First-principles data

r2SCAN+rVV10 with HSE06 band edges gives Fm-3m Mg2Si(110) on F-43m GaN(110) a barrier height for holes going from Mg2Si to GaN of 2.26 eV and a barrier height for electrons going from GaN to Mg2Si of -0.21 eV.
HSE06 with r2SCAN's spin-orbit shift gives monolayer HgI2 stacked on monolayer MoSSe a calculated Eg(MoSSe) of 1.938 eV and a calculated Eg(HgI2) of 2.560 eV.
r2SCAN+rVV10 gives I41/amd HfSiO4(101) on phosphorene (remark: an idealized interface; this method failed its lab check) an inverse interface capacitance with both electronic and lattice screening of 0.8 m²/F and a relaxed-ion interfacial contribution to the equivalent oxide thickness of 0.3 Å.
r2SCAN with hybrid band edges predicts that amorphous SiO1.45N0.36 deposited on WSe2 monolayer (remark: a learned potential made the glass; this method failed its lab check) has a conduction band offset (CBO, SiO1.45N0.36 minus WSe2) of 2.027 eV and a valence band offset (VBO, barrier for holes from WSe2 into SiO1.45N0.36) of 3.606 eV.
r2SCAN+rVV10 predicts that a film of CoGa(110) on Cu2ZnSiTe4(001) has a smallest cross-interface atomic separation of 2.34 Å and a dipole potential step across the interface of 1.05 eV.
r2SCAN+rVV10 predicts that Co(0001) deposited on KBr(110) (remark: this method failed a lab check: a work of adhesion's change between two substrates) has a work of separation of 0.54 J/m2, a work of adhesion (lesser of the work of separation and twice the metal surface energy) of 0.54 J/m2 and a Young's contact angle of 142 deg.
r2SCAN+rVV10 gives a film of hexagonal La(0001) on NdCd(110) a work of separation of 1.68 J/m2, a smallest cross-interface atomic separation of 3.17 Å and a work function of La minus that of NdCd of -0.18 eV.
r2SCAN+rVV10 predicts that Fm-3m PbS(100) on P63/mmc CuAlO2(10-10) has a work of separation of 0.49 J/m2, a smallest cross-interface atomic separation of 2.98 Å and a dipole potential step across the interface of -0.02 eV.